DFT results

| formula | symmetry | theory | result |
|---|---|---|---|
| Ti-W-Pb compound Ti₂WPb | P4/nmm | PBEsol | calculated density 10.50 g/cm^3; energy above the convex hull of competing phases 150 meV per atom; N(E_F) 1.10 per eV per atom |
| sodium gold hafnium oxide (Na₅Au₃Hf₄O₁₂) | Cmcm | r2SCAN | calculated density 8.28 g/cm^3; energy above the convex hull of competing phases 41 meV per atom; cohesive energy E_c 5.62 eV/atom |
| titanium tungsten oxide (TiWO₅) | C2 | r²SCAN+U | calculated density 6.61 g/cm^3; energy above the convex hull of competing phases 58 meV per atom |
| BPH | P-3m1 | r2SCAN | calculated density 2.00 g/cm^3; energy above the convex hull of competing phases 71 meV per atom; cohesive energy E_c 4.23 eV/atom |